1. elementary step C2H4* → CH2CH* + H* on CH-covered Ir(111) with 7.8 preadsorbed CH per nm², slab area 1.03 × 10⁻¹⁴ cm² per cell: r2SCAN+rVV10//rev-vdW-DF2 (remark: the same calculation in rev-vdW-DF2 missed its lab check on clean surfaces' barriers; any barrier to entering the layer is left out) transition-state energy relative to the gas-phase reactant -0.75 eV
2. surface reaction HCOOH_ads → CHOH_ads + O_ads on Mo(110) with 5.3 × 10¹⁴ cm⁻² of preadsorbed Cl, slab area 1.12 × 10⁻¹⁴ cm² per cell: r2SCAN+rVV10//rev-vdW-DF2 (remark: the same calculation in rev-vdW-DF2 missed its lab check on clean surfaces' barriers; the barrier may be too high, as the path starts above the reactants' lowest state; the layer rearranges into a higher form than its reference, and a lower one may exist; any barrier to entering the layer is left out) transition-state energy relative to the gas-phase reactant -0.82 eV